Crystal & Symmetry & Method & Result \\
\hline
zinc titanium nitride & Cm & HSE06 & theoretical smallest direct band-gap energy Eg,dir 3.25 eV \\
InSnNb2S4 (010) & Pmm2 & r2SCAN+rVV10 & E_vac − EF 3.39 eV \\